DFT results

rev-vdW-DF2 gives one Ru atom filling a single Ni vacancy 0.5 Å beneath the Ni/Si-terminated (111) facet of NiSi (axis convention b < a < c) (remark: this method missed its lab check on pure metals) a substitution energy (Ru taken from solid Ru, Ni returned to ferromagnetic solid Ni) of 0.40 eV and a segregation energy (from the like site 4.0 Å deep, negative if this site is favored) of 0.28 eV.

rev-vdW-DF2 predicts that O in place of one Ta atom 2.2 Å below the Ta(110) surface (O relaxes off the site) (remark: this method missed its lab check on pure metals) has a substitution energy (O taken from gaseous H2O minus H2, Ta returned to solid Ta) of 0.55 eV and a segregation energy (from the like site 4.6 Å deep, negative if this site is favored) of 0.15 eV.